Simulation summary

According to DFT (r2SCAN), a neutral Se vacancy defect (v_Se) (site 6 of 9) in ordered PtSe1.8Te0.2 (P3m1, trigonal) (60-atom cell) has a density of states within about 0.4 eV of the Fermi level of 0.239 states/eV per atom.
According to DFT (r2SCAN), a neutral Ca antisite on the W site (Ca_W) in Sr2CaWN4 (Pmn21, orthorhombic) (32-atom cell) (remark: doubtful: two programs disagree under PBEsol) has a largest spin moment on one atom of 0.864 μB.
At the DFT (r2SCAN) level, Fe6CoNi3 (P4mm) shows a lattice constant a of 2.501 Å and a lattice constant c of 18.18 Å.
At the rVV10 level, HfSeTe (C2/m, monoclinic) shows a density of states within about 0.4 eV of the Fermi level of 0.181 states/eV per atom.
At the r²SCAN+D3(BJ)-ATM level, a neutral S vacancy defect (v_S) (next to 3 In) in ordered In0.75Ga0.25Se0.25S0.75 (Pm, monoclinic) (32-atom cell, from the pure elements) (remark: doubtful: it relaxed to a cell whose proportions differ from the given one's by over 8%) shows a formation energy of 2.6 eV.
At the SevenNet-0 (machine-learned potential) level, a neutral Li self-interstitial (Li_i) in CsLiZrF6 (P312, trigonal) (27-atom cell, from the pure elements) shows a formation energy of -1.2 eV.
According to DFT (r2SCAN), a Bi-on-Sn substitution (Bi_Sn) (12-fold site) in Pt5Sn2 (P4/mmm, tetragonal) (25% Bi) has a density of states within about 0.4 eV of the Fermi level of 0.349 states/eV per atom.
According to DFT-PBEsol, a neutral Ga self-interstitial (Ga_i) in CaAu6Ga2 (P-31m, trigonal) (27-atom cell, from the pure elements) has a formation energy of -0.1 eV.
According to SevenNet-l3i5 (machine-learned potential), a neutral Si vacancy defect (v_Si) (site 1 of 6) in Si6C5Ge (Pm, monoclinic) (24-atom cell, from the pure elements) has a formation energy of -0.1 eV.
According to rev-vdW-DF2, a (110)-oriented Mg3RhCu2 surface (P4/mmm, tetragonal) (4.4 Å film) has a work function of 3.7 eV.
At the DFT (r2SCAN) level, Zr3Mo2 (I4/mmm, tetragonal) shows a density of states within about 0.4 eV of the Fermi level of 1.348 states/eV per atom.
At the DFT (LDA) level, a (001)-oriented TiNbAu surface (P4/nmm, tetragonal) (9.2 Å film) (remark: doubtful: it includes the strain energy of another functional's geometry) shows a surface energy of 2.1 J/m².
According to DFT (r2SCAN), Ir6Rh6TiAl3 (Fmm2) has a mean distance from Ti to its 12 nearest neighbours of 2.708 Å.
At the DFT (r2SCAN) level, a (11-20)-oriented WC-type HfS surface (P-6m2, hexagonal) (11.7 Å film) shows a work function of 3.6 eV.
According to TM, ZrGe (Pnma, orthorhombic) has a density of states within about 0.4 eV of the Fermi level of 0.314 states/eV per atom.
At the vdW-DF2 level, a (001)-oriented MnCo2 surface (Cmcm, orthorhombic) (9.7 Å film) shows a density of states within about 0.2 eV of the Fermi level of 1.460 states/eV per atom, a spin polarisation near the Fermi level of 0.37 % and a largest spin moment on one atom of 1.397 μB.